Simulation summary

trigonal CaMn$_{2}$As$_{2}$ in P$\bar{3}$m1, trigonal, (10$\bar{1}$1) surface, top layer Mn, then As by r2SCAN -> computed electronic band gap of the surface 0.39 eV
monoclinic MgSn$_{5}$Te$_{6}$ in C2/m, monoclinic, (131) surface, top layer Te, then MgSn$_{5}$Te$_{4}$ by r2SCAN+rVV10 -> computed electronic band gap of the surface 0.22 eV
HgWO4 in C2/c, (111) surface, ending in O over O and O by r2SCAN -> computed electronic band gap of the surface 2.72 eV
SrCo(CO3)2 in P-1, (10-2) surface, ending in O over O and SrCoC2O2 by r2SCAN+U -> computed electronic band gap of the surface 3.42 eV
tetragonal Ca$_{4}$P$_{2}$O in I4/mmm, tetragonal, (001) surface, top layer Ca, then P by r2SCAN -> computed electronic band gap of the surface 1.49 eV
orthorhombic BaMoOF$_{4}$ in Pbcm, orthorhombic, (010) surface, top layer 3 F, then Ba by r2SCAN+U -> computed electronic band gap of the surface 1.23 eV
hexagonal KZnAs in P6$_{3}$/mmc, hexagonal, (11$\bar{2}$0) surface, top layer half a plane of KZnAs, then KZnAs by r2SCAN+rVV10 -> computed electronic band gap of the surface 0.88 eV
monoclinic Ba$_{2}$InSn in P2$_{1}$/m, monoclinic, (001) surface, top layer Ba, then In by r2SCAN -> computed electronic band gap of the surface 0.21 eV
LiSr2NH2 in Pnma, (001) surface, ending in H (out of LiH) over Li (out of LiH) and Sr by r2SCAN -> computed electronic band gap of the surface 1.65 eV
BaCa2Ge3O9 in P-1, (001) surface, ending in O over 2 O by r2SCAN -> computed electronic band gap of the surface 4.03 eV
monoclinic SrZn$_{2}$F$_{6}$ in C2/m, monoclinic, (20$\bar{1}$) surface, top layer F, then Zn by r2SCAN -> computed electronic band gap of the surface 5.18 eV
eulytine-type Bi$_{4}$Ge$_{3}$O$_{12}$, (100) surface, top layer half a plane of Ge, then 2 O by r2SCAN -> computed electronic band gap of the surface 2.78 eV
orthorhombic Li$_{3}$RhH$_{6}$ in Pnma, orthorhombic, (100) surface, top layer Li, then LiH$_{2}$ by r2SCAN -> computed electronic band gap of the surface 2.88 eV
Ag2Bi2Al2S3Cl8 in P-62c, (0001) surface, ending in Cl over Al by r2SCAN+rVV10 -> computed electronic band gap of the surface 2.14 eV
hexagonal MgNH in P6/m, hexagonal, (10$\bar{1}$0) surface, top layer H, then MgN by r2SCAN -> computed electronic band gap of the surface 2.55 eV
monoclinic CoGeS in P2$_{1}$/c, monoclinic, (001) surface, top layer Ge, then S by r2SCAN -> computed electronic band gap of the surface 0.00 eV
rock-salt CaTe, (110) surface, top layer half a plane of CaTe, then CaTe by r2SCAN+rVV10 -> computed electronic band gap of the surface 1.88 eV
TlEuMo₂O₈ in P4/nnc, No. 126, (201)-oriented surface, top layer O (out of Mo₂O₂), then Tl (out of TlEu), O, a half-occupied layer of Mo₂O₂, O, O, Eu (out of TlEu), O, O, O, Mo₂O (out of Mo₂O₂) and O by r2SCAN -> computed electronic band gap of the surface 0.47 eV
monoclinic BaSn(AsO$_{4}$)$_{2}$ in C2/m, monoclinic, (11$\bar{2}$) surface, top layer O, then O and O by r2SCAN -> computed electronic band gap of the surface 3.11 eV
BaZrN2 in P4/nmm, (101) surface, ending in Ba over N by r2SCAN -> computed electronic band gap of the surface 1.47 eV
orthorhombic Y$_{3}$GaS$_{6}$ in Cmc2$_{1}$, orthorhombic, (110) surface, top layer S, then Y, S and S by r2SCAN -> computed electronic band gap of the surface 1.62 eV
tetragonal CaMnSn in P4/nmm, tetragonal, (100) surface, top layer half a plane of CaMnSn, then CaMnSn by r2SCAN -> computed electronic band gap of the surface 0.00 eV
orthorhombic BiPS$_{4}$ in Ibca, orthorhombic, (011) surface, top layer 2 S, then BiS$_{3}$ by r2SCAN+rVV10 -> computed electronic band gap of the surface 1.78 eV
gallogermanate bromide sodalite (Na$_{4}$Ga$_{3}$Ge$_{3}$O$_{12}$Br), (110) surface, top layer half a plane of Na$_{2}$O$_{2}$Br, then GaGe by r2SCAN -> computed electronic band gap of the surface 3.35 eV
Zn2SnO4 in Cmmm, (310) surface, ending in half a plane of O over Zn, half a plane of O and Sn by r2SCAN -> computed electronic band gap of the surface 0.57 eV
monoclinic Cs$_{2}$Ge$_{2}$Se$_{5}$ in C2/c, monoclinic, (100) surface, top layer Se, then Se and Cs by r2SCAN+rVV10 -> computed electronic band gap of the surface 2.10 eV
BaLaCuTe3 in Pnma, (101) surface, ending in Cu over Te and Te by r2SCAN+rVV10 -> computed electronic band gap of the surface 0.62 eV
orthorhombic BiF$_{3}$ in Pnma, orthorhombic, (010) surface, top layer F, then BiF by r2SCAN -> computed electronic band gap of the surface 4.85 eV
triclinic KNa$_{2}$P$_{3}$O$_{9}$ in P$\bar{1}$, triclinic, (100) surface, top layer O, then KO$_{2}$ by r2SCAN -> computed electronic band gap of the surface 6.03 eV
delafossite YCuO$_{2}$ in R$\bar{3}$m, rhombohedral, (01$\bar{1}$5) surface, top layer half a plane of YO$_{2}$, then Cu by r2SCAN -> computed electronic band gap of the surface 1.41 eV
hexagonal Al$_{4}$SiC$_{4}$, (10$\bar{1}$0) surface, top layer Al$_{3}$C$_{2}$, then Al$_{2}$Si$_{2}$C$_{4}$ by r2SCAN -> computed electronic band gap of the surface 0.00 eV
orthorhombic Nd$_{3}$ReO$_{7}$ in Cmcm, orthorhombic, (101) surface, top layer half a plane of O, then O and O by r2SCAN (remark: 4f levels left out) -> computed electronic band gap of the surface 0.42 eV